[LDA] triclinic Mg4Hg2Te3S3 (P1, No. 1) (remark: doubtful: it includes the strain energy of another functional's geometry): heat of formation = -0.86 eV/atom
[LDA] cubic Mo6PtGa (Pm-3, No. 200): heat of formation = -0.18 eV/atom
[LDA] trigonal V6CN5 (P-3m1, No. 164): heat of formation = -1.25 eV/atom
[r2SCAN] hexagonal LaCuTe (P-6m2, No. 187): heat of formation = -0.89 eV/atom
[PET-MAD-S 1.6 (machine-learned potential)] Y3Sc2In2N7 (R-3m): heat of formation = -1.45 eV/atom
[PBEsol] Pb2HfZrO6 (Imm2): heat of formation = -2.50 eV/atom
[r2SCAN] rhombohedral Hf2NiAl3 (R-3m, No. 166): heat of formation = -0.58 eV/atom
[r2SCAN] monoclinic CsRbIn2Br6 (Cm, No. 8): heat of formation = -1.52 eV/atom
[LDA] orthorhombic Pt6ZnGa (Cmmm, No. 65): heat of formation = -0.29 eV/atom
[MACE-MPA-0 (machine-learned potential)] KBaSc2O6 (P4/mmm): heat of formation = -2.52 eV/atom
[MACE-MPA-0 (machine-learned potential)] monoclinic BaSrZnO2Br2 (Cm, No. 8): heat of formation = -2.29 eV/atom
[PET-OMat-S (machine-learned potential)] tetragonal Y3Fe2Cd (P4/mmm, No. 123): heat of formation = -0.01 eV/atom